Calculated properties

Na2BaO (#129) by a learned potential, harmonic, on a structure that the potential relaxed and DFT didn't → frequency of the softest zone-centre optic mode with a machine-learning interatomic potential (negative when imaginary) 24 cm^-1, highest Γ-point phonon frequency without LO-TO splitting (machine-learning potential) 358 cm^-1, lowest phonon frequency at cell-doubling wavevectors from a machine-learning potential (negative if imaginary) 7 cm^-1, largest imaginary phonon frequency from a machine-learning potential (given as negative, 0 if none) 0 cm^-1, upper limit of the phonon spectrum predicted by an ML potential 412 cm^-1, first moment of the normalised phonon DOS from a machine-learned potential 130 cm^-1
MgHfZr (I4mm) by a learned potential, harmonic, on a structure that the potential relaxed and DFT didn't → frequency of the softest zone-centre optic mode with a machine-learning interatomic potential (negative when imaginary) 126 cm^-1, highest Γ-point phonon frequency without LO-TO splitting (machine-learning potential) 221 cm^-1, lowest phonon frequency at cell-doubling wavevectors from a machine-learning potential (negative if imaginary) 46 cm^-1, largest imaginary phonon frequency from a machine-learning potential (given as negative, 0 if none) 0 cm^-1, upper limit of the phonon spectrum predicted by an ML potential 244 cm^-1, first moment of the normalised phonon DOS from a machine-learned potential 149 cm^-1
SbNOF6 (#1) by a learned potential, harmonic, on a structure that the potential relaxed and DFT didn't → frequency of the softest zone-centre optic mode with a machine-learning interatomic potential (negative when imaginary) 63 cm^-1, highest Γ-point phonon frequency without LO-TO splitting (machine-learning potential) 2417 cm^-1, lowest phonon frequency at cell-doubling wavevectors from a machine-learning potential (negative if imaginary) -20 cm^-1, largest imaginary phonon frequency from a machine-learning potential (given as negative, 0 if none) -20 cm^-1, upper limit of the phonon spectrum predicted by an ML potential 2419 cm^-1
ordered Na0.5Li1.5BeF4 (#46), element: Li by a learned potential, harmonic, on a structure that the potential relaxed and DFT didn't → frequency of the softest zone-centre optic mode with a machine-learning interatomic potential (negative when imaginary) 50 cm^-1, highest Γ-point phonon frequency without LO-TO splitting (machine-learning potential) 947 cm^-1, lowest phonon frequency at cell-doubling wavevectors from a machine-learning potential (negative if imaginary) 40 cm^-1, largest imaginary phonon frequency from a machine-learning potential (given as negative, 0 if none) 0 cm^-1, upper limit of the phonon spectrum predicted by an ML potential 985 cm^-1, first moment of the normalised phonon DOS from a machine-learned potential 362 cm^-1